DFT results

hydroxylated α-Al2O3 (0001) facet with bridge-bonded OH at a surface concentration of 15.3/nm², F atom (bonded to Zr; accepting an H bond from O; one of 3 alike) of intact adsorbed ZrF4, coverage 0.73 per nm² by HSE06 ΔSCF on r2SCAN+rVV10 geometries (remark: its lab check passed, but had no case like this) -> F 1s XPS peak position on a binding-energy scale zeroed at the adsorbate-free surface's vacuum level and calibrated with one measured line 688.24 eV
a-SiO2 (4.1 OH/nm²), reaction O-H* + HfCp(NMe2)3 → O-Hf(C5H5)(NMe2)2* + HNMe2 (HfCp(NMe2)3 = (cyclopentadienyl)tris(dimethylamido)hafnium) at a full inhibitor layer of pivalic acid (bound by tBuCOOH + OH* → C5H9O2* + H2O; 2.8 per nm²), less one molecule per cell,, 1.45 nm² cell by optB88-vdW//r2SCAN+rVV10 (remark: not checked against measurements; one patch of a glass that a learned potential made; the separated products may be too high; the slab has a lower form) -> reaction energy from the separated reactants to the separated products -1.03 eV
interstitial O in amorphous InGaZnO4 (cooled at 270 K/ps), at a site where it rests at charge 0 as a peroxide ion, with O bonded to In at 2.17 Å, In at 2.23 Å, In at 2.24 Å, and O bonded to Ga at 1.90 Å, In at 2.25 Å by HISS (remark: a learned potential made the glass; not checked against measurements, and a related check on crystals missed; a single hole may be bound too weakly; one site in one model; a lower form of another sort isn't counted) -> (0/1-) level's depth below the conduction band minimum 1.06 eV, (1-/2-) level's depth below the conduction band minimum 1.86 eV, (0/1-) level relative to the valence band maximum 2.26 eV, (1-/2-) level relative to the valence band maximum 1.47 eV
SiO2 on fully strained Si0.75Ge0.25(001) (a_∥ = a_Si), Si dangling bond (backed by two Si and one Ge, a model of the Pb1 centre) near the interface, 1.0 Å into the Si0.75Ge0.25 from interface 1, total charge 0, reaction: Si-H + HF → Si-F + H2 by HSE06 + transition-state theory with a kT/h prefactor (remark: one path at one site in one model; the reactants have a lower arrangement; not checked against measurements) -> log10(k_f/s⁻¹) with zero-point energy correction at 125 °C -6.4, log10(k_f/s⁻¹) with zero-point energy correction at 400 °C 1.7
amorphous SiBCN with 8% H (modelled as Si28B24N54C8H10), reaction B-N + H2O → B-OH + H-N of one molecule with one B-N bond, at one 1.43 Å bond picked as typical, with the attacked B bonded to 3 N, and the leaving N to 3 B at angles of 111° and 123° to the bond by rev-vdW-DF2 on r2SCAN+rVV10 geometries (remark: not checked against measurements; the glass is a bond-switching model; this glass's gap and easiest reactions may be those of defects) -> energy of the pre-reaction complex relative to the gas-phase molecule and the bare glass -0.66 eV
bare W(110), reaction SiH3(NiPr2) → SiH2(NiPr2)* + H* (SiH3(NiPr2) = (diisopropylamino)silane) at a full inhibitor layer of (dimethylamino)trimethylsilane (bound by SiMe3(NMe2) → SiC5H14N* + ½ H2; 2.0 per nm²), 1.48 nm² cell, gas at 10 Pa by transition-state theory on r2SCAN+rVV10 (remark: not checked against measurements; an unconfirmed saddle; other bonds change too; the inhibitors move aside, over an unknown barrier; with estimated vibrations) -> decadic logarithm of the reverse reaction rate constant, k in s⁻¹, at 250 °C 3.5
SiF adlayer on Si-terminated CoSi2(111), 1.12 nm² cell by r2SCAN+rVV10//rev-vdW-DF2 (remark: not checked against measurements) -> E_f/adsorbate (mean) at 0.9 per nm², gas references HF, SiH4 and H2 -2.09 eV, E_f/adsorbate (mean) at 3.6 per nm², gas references HF, SiH4 and H2 -1.96 eV, E_f/adsorbate (mean) at 5.4 per nm², gas references HF, SiH4 and H2 -1.93 eV, E_f/adsorbate (mean) at 8.1 per nm², gas references HF, SiH4 and H2 -1.91 eV, E_f/adsorbate (mean) at 9.0 per nm², gas references HF, SiH4 and H2 -1.78 eV, E_f/adsorbate (mean) at 9.9 per nm², gas references HF, SiH4 and H2 -1.68 eV
Mo (110), bare, reaction Mo(CO)6 → Mo(CO)5* + CO*, 1.12 nm² cell by r2SCAN+rVV10 -> d_TS(Mo–C) of the bond cleaved in the reaction 2.70 Å, lower bound on the magnitude of the imaginary vibrational frequency at the transition state 92 cm^-1, zero-point vibrational energy (ZPVE) correction to the transition-state energy vs separated reactants -0.12 eV
Cu (111), bare, RuO4 adsorbed, 0.88 nm² cell by r2SCAN+rVV10 -> closest O···Cu contact, O of the molecule to Cu of the surface 1.97 Å, relative lengthening of the molecule's most elongated Ru-O bond upon adsorption 14 %, q_Bader of the adsorbed molecule -1.94 e
gas-phase reaction GeH3(SH) → GeH3 + SH by a collision-limit estimate on PBE0-D3(BJ) (remark: not checked against measurements) -> common logarithm of an upper bound on the high-pressure-limit rate constant in s⁻¹ at 200 °C -18.4, common logarithm of an upper bound on the high-pressure-limit rate constant in s⁻¹ at 300 °C -12.2, common logarithm of an upper bound on the high-pressure-limit rate constant in s⁻¹ at 400 °C -7.9
the reaction N2* → 2 N* on Si-terminated NiSi2(111) by harmonic transition-state theory on RPBE//rev-vdW-DF2 (remark: the surface itself rearranges; a much lower path may exist) -> 200 °C forward rate constant, log10(k/s⁻¹) -24.9, 300 °C forward rate constant, log10(k/s⁻¹) -19.0, 400 °C forward rate constant, log10(k/s⁻¹) -14.8, log10 of the backward rate constant in site⁻¹ s⁻¹ at 300 °C and unit coverages -0.5, log10 of the reactive uptake coefficient per gas-surface collision at T = 300 °C -32.6
tetragonal ordered PtCd0.5Zn0.5 (P4/mmm, #123), r2SCAN structure by PBEsol + Boltzmann transport with a constant mean free path (remark: not checked against measurements) -> transverse ordinary magnetoresistance Δρ/ρ_0 (three-axis mean, B × mean free path = 100 T·nm) 0.64 %, transverse ordinary magnetoresistance Δρ/ρ_0 (three-axis mean, B × mean free path = 1000 T·nm) 22 %, longitudinal orbital MR (three-axis average, field × mean free path = 100 T nm) 0.15 %, longitudinal orbital MR (three-axis average, field × mean free path = 1000 T nm) 2.2 %